DFT (r2SCAN) run on GeSi5 in No. 156, neutral Si vacancy (site 7 of 10), simulation box of 36 atoms (remark: doubtful) finished: net spin moment of the cell = 0.223 μB, largest spin moment on one atom = 0.046 μB
PBE+D3(BJ) run on Mg2GeSiO6 in R3, In substituting for Si, 1 in 4 finished: net spin moment of the cell = 1 μB, largest spin moment on one atom = 0.091 μB
hybrid DFT (HSE06) run on Sr2CaO3 in No. 164, substitutional F on the O site (next to 3 Ca and 3 Sr), -2.4% (0001) biaxial strain ({111} of the parent cubic lattice), 1 out of 12 replaced (remark: doubtful) finished: net spin moment of the cell = 0.500 μB, largest spin moment on one atom = 0.023 μB
DFT (PBEsol) run on Bi3SbTe6, neutral Bi antisite on the Te site (site 2 of 6) in a sheet, simulation box of 20 atoms (remark: doubtful: the moment doesn't fit the electron count, so bands are partly filled on this k-mesh) finished: net spin moment of the cell = 0.715 μB, largest spin moment on one atom = 0.060 μB
hybrid DFT (HSE06) run on Cd2Zn2S3Se in No. 156, substitutional Au on the Cd site (next to 1 S and 3 Se), sublattice concentration 1/8 (remark: doubtful) finished: net spin moment of the cell = 0.000 μB, largest spin moment on one atom = 0.000 μB
DFT (PBEsol) run on MgSc2GeO6 in No. 14, substitutional F on the O site (site 1 of 3), sublattice concentration 1/24 finished: net spin moment of the cell = 1 μB, largest spin moment on one atom = 0.127 μB
DFT (PBEsol) run on MgCdZnO3 in Cm, Ni substituting for Zn, 1 in 6 finished: net spin moment of the cell = 2.074 μB, largest spin moment on one atom = 1.490 μB
hybrid DFT (HSE06) run on In4AlP5 in No. 8, neutral P vacancy (site 2 of 5), simulation box of 30 atoms (remark: doubtful) finished: net spin moment of the cell = 0.500 μB, largest spin moment on one atom = 0.052 μB
DFT (PBE) run on GaAl2N3 in No. 156, neutral N vacancy (site 4 of 6), simulation box of 48 atoms (remark: doubtful) finished: net spin moment of the cell = 0.250 μB, largest spin moment on one atom = 0.015 μB
DFT (PBEsol) run on Hf2SnSiO8 in I-4m2, V substituting for Hf (4-fold site), 1 in 4 finished: net spin moment of the cell = 1 μB, largest spin moment on one atom = 1.022 μB
r2SCAN+rVV10 run on WMoS3Te in No. 156, substitutional Nb on the W site, 1 in every 4, with -1.5% equibiaxial strain parallel to (0001) in the ordered crystal's frame (remark: doubtful: the moment doesn't fit the electron count, so bands are partly filled on this k-mesh) finished: net spin moment of the cell = 0.875 μB, largest spin moment on one atom = 0.236 μB
DFT (PBE) run on Ca2NCl in P-3m1, C substituting for N, 1 in 9 finished: net spin moment of the cell = 1 μB, largest spin moment on one atom = 0.556 μB
DFT (PBEsol) run on Cd4Hg2STe5 in No. 156, neutral Cd vacancy (site 4 of 4), simulation box of 36 atoms finished: net spin moment of the cell = 0.002 μB, largest spin moment on one atom = 0.000 μB
HSEsol run on orthorhombic copper cadmium germanium sulfide, substitutional Br on the S site (site 2 of 3), Br doping level: 12.5% (remark: doubtful) finished: net spin moment of the cell = 0.250 μB, largest spin moment on one atom = 0.057 μB
DFT (PBE) run on MnNbO4 in No. 65, substitutional Hf on the Mn site, sublattice concentration 1/4 (remark: not the ground state) finished: net spin moment of the cell = 13 μB, largest spin moment on one atom = 3.908 μB
DFT (PBEsol) run on nickel monoxide in No. 166, neutral F interstitial, simulation box of 28 atoms finished: net spin moment of the cell = 1.001 μB, largest spin moment on one atom = 1.283 μB